DFT results

According to DFT (PBEsol), the (010) surface of ThTlTe2Br (P21/m) (8.9 Å film) has a CBM depth below vacuum of 3.8 eV.

At the HSE06 hybrid DFT level, neutral Cu_i in Ca3O6Ru (R-3, #148) (40-site supercell) (remark: doubtful) shows a calculated largest gap near E_F of 0.753 eV, a calculated highest occupied to lowest unoccupied eigenvalue gap of 0.753 eV, a total magnetic moment per cell of 9 Bohr magnetons and a largest atomic spin magnetic moment of 2.134 Bohr magnetons.

According to SOGGA, Al4CuIr3 (P4/mmm, #123) has a density of states within about 0.4 eV of the Fermi energy of 0.209 states/eV per atom.

At the LAK level, the (010) O2Y surface (C2/m, #12) (film thickness 7.4 Å) shows a CBM depth below vacuum of 1.3 eV.

According to r2SCAN+D3(BJ), Al substituting for Zn in Cu2ZnSnO4 (Pmm2) (1 in 4) has a density of states within about 0.4 eV of the Fermi energy of 0.133 states/eV per atom, a degree of spin polarisation around E_F of -55.52 %, a total magnetic moment per cell of 3.003 Bohr magnetons and a largest atomic spin magnetic moment of 0.628 Bohr magnetons.

At the DFT (PBEsol) level, ordered Ba2IrAl0.25Ga0.75 (R3m, #160) shows a B_0 of 18 GPa.

At the r2SCAN+SOC level, a neutral In-on-Se antisite (3-fold site) in Ir4InSe8 (I-4m2) (26-atom cell, from the pure elements) (remark: doubtful: it includes the strain energy of another functional's geometry) shows an energy of formation of 1.3 eV.

According to r2SCAN+rVV10, Co_Ag in AgNaO (Cmme, #67) (1 out of 8) has a total magnetic moment per cell of 2 Bohr magnetons and a largest atomic spin magnetic moment of 1.806 Bohr magnetons.

At the r2SCAN+SOC level, the (100) ordered Ta3W0.5Mo0.5 surface (I4/mmm, #139) (film thickness 4.6 Å) (remark: doubtful: it includes the strain energy of another functional's geometry) shows a surface energy σ of 2.8 J m⁻².

At the HISS level, Te_P (next to 1 Si) in P2SiZr (P1, #1) (1 out of 14) shows a density of states within about 0.4 eV of the Fermi energy of 0.174 states/eV per atom.

According to DFT (PBEsol), Co2PdPt (P4/nmm, #129) has a density of states within about 0.2 eV of the Fermi energy of 0.963 states/eV per atom, a degree of spin polarisation around E_F of -60.63 %, a shear modulus (VRH average) of 112.3 GPa, an E_Hill of 290.6 GPa, a second-order elastic constant C11 of 432.8 GPa and a second-order elastic constant C12 of 100.1 GPa.

According to PBEsol+DMFT, N3NbTa5 (R3, #146) has a highest long-lived on-site d-electron moment in the paramagnetic (PM) phase of 0.073 Bohr magnetons and an instantaneous d-shell moment (maximum over sites) of 1.681 Bohr magnetons.

According to r2SCAN meta-GGA, Cd_Cu in CrCu2GaO4 (C2/m, #12) (1 out of 8) has a lattice constant a of 5.127 Å, a lattice parameter b of 2.977 Å, a unit cell dimension c of 11.62 Å, an avg. dopant–NN distance (2 neighbors) of 2.112 Å and a volume change per atom of 2.101 %.

At the HSEsol level, the (100) surface of W2IrRh (I4/mmm) (5.8 Å film) (remark: doubtful: it includes the strain energy of another functional's geometry) shows a surface energy σ of 4.0 J m⁻².

According to SG4, neutral Ru_Ir (site 2 of 2) in Ir3RuSc4 (I4/mmm, #139) (32-site supercell) has a density of states within about 0.4 eV of the Fermi energy of 0.365 states/eV per atom.

At the r2SCAN+D3(BJ) level, the (11-20) corundum-type O3Ti2 surface (film thickness 10.1 Å) (remark: doubtful: the gap is so narrow that the bands may be crossed or inverted) shows a calculated band gap E_g of 0.1 eV. Measurements on bulk O3Ti2 (corundum, R-3c) find a band gap of 0.2 eV (approximate, semiconducting phase below 390 K).

According to PET-OMat-S (machine-learned potential), Au2MoNi (P4mm, #99) has a shear modulus (VRH average) of 39.54 GPa, an E_Hill of 109.9 GPa, a second-order elastic constant C11 of 266.4 GPa, a second-order elastic constant C12 of 115.2 GPa, a second-order elastic constant C13 of 137.8 GPa and a second-order elastic constant C33 of 189.1 GPa.

At the r2SCAN meta-GGA level, Ti5Ge (Cmmm) shows a density of states within about 0.4 eV of the Fermi energy of 1.134 states/eV per atom.

At the r2SCAN meta-GGA level, Al_Pt in skutterudite BaGe12Pt4 (1 out of 8) shows a substitution energy E_sub of 1.5 eV.

According to r2SCAN+D3(BJ), C_N (site 1 of 8) in ordered Sc0.25In0.25Al0.5N (P3m1, #156) (1 out of 32) has a substitution energy E_sub of 3.8 eV.

At the HSE06 hybrid DFT level, Al_Ni in As2BaNi2O8 (R-3, #148) (1 out of 8) (remark: doubtful: it includes the strain energy of another functional's geometry) shows a substitution energy E_sub of -1.2 eV.

According to SevenNet-l3i5+D3(BJ) (machine-learned potential), ordered Hf0.25Zr0.75S2 (R-3m, #166) has a shear modulus (VRH average) of 22.20 GPa, an E_Hill of 56.76 GPa, a second-order elastic constant C11 of 120.4 GPa, a second-order elastic constant C12 of 34.40 GPa, a second-order elastic constant C13 of 15.96 GPa and a second-order elastic constant C33 of 50.79 GPa.

At the HSE06 hybrid DFT level, the (11-20) PbSnTe2 surface (R3m, #160) (film thickness 4.4 Å) shows a calculated band gap E_g of 1.3 eV.

According to HSE06 hybrid DFT, neutral V_F in F6NiRh (P312, #149) (24-site supercell) has a calculated largest gap near E_F of 1.725 eV, a calculated highest occupied to lowest unoccupied eigenvalue gap of 0.747 eV, a total magnetic moment per cell of 8 Bohr magnetons and a largest atomic spin magnetic moment of 1.796 Bohr magnetons.